DFT results

[a collision-limit estimate on ωB97M-V//PBE0-D3(BJ)] gas-phase reaction Hf(NMe2)3(iPr-amd) → Hf(NMe2)3 + iPr-amd, iPr-amd: N,N'-diisopropylacetamidinato (remark: not checked against measurements): log10 of an upper bound on the high-pressure rate constant in s⁻¹ (200 °C) = -32.5, log10 of an upper bound on the high-pressure rate constant in s⁻¹ (300 °C) = -23.1, log10 of an upper bound on the high-pressure rate constant in s⁻¹ (400 °C) = -16.5
[HSE06] zinc-blende SiC, hydrogen–oxygen defect pair (H_i–O_C), most favourable atomic arrangement for each defect charge (remark: the pair may not be bound; not checked against measurements): lowest principal value of the elastic dipole (positive if it expands the crystal) (charge +3, Fermi level at the valence band top) = -3.1 eV, middle principal value of the elastic dipole (positive if it expands the crystal) (charge +3, Fermi level at the valence band top) = 3.1 eV, highest principal value of the elastic dipole (positive if it expands the crystal) (charge +3, Fermi level at the valence band top) = 4.8 eV
[r2SCAN+rVV10] clean (110) surface of molybdenum, reaction Mo(PhEt)2 → Mo(PhEt)* + PhEt* (Mo(PhEt)2 = bis(ethylbenzene)molybdenum) at a full inhibitor layer of butylphosphonic acid (bound by BuPO3H2 → PC4H10O3* + ½ H2; 5.9 per nm²), less one molecule per cell,, slab cell with a surface area of 1.54 nm² (remark: not checked against measurements; a structure isn't fully relaxed; a surface atom is drawn up, over an unknown barrier; from a constrained structure, not a true saddle; its electronic state is in doubt; the inhibitors move aside, over an unknown barrier; the reference layer relaxed to a lower form): transition-state energy (relative to the separated reactants) = 8.22 eV, activation barrier (from the adsorbed state) = 8.78 eV, shift of the transition-state energy by the inhibitor (inhibited less uninhibited surface, each at its best site) = 11.48 eV
[PBEsol] Ca-doped monoclinic ZrO2 (P21/c) with Ca on 9.38% of cation sites and charge-compensating vacancies on 4.69% of O sites, zero pressure, one Zr29Ca3O61 SQS (remark: not checked against measurements; the polar phase is strongly distorted): energy relative to the polar Pca21 phase = -37.6 meV per formula unit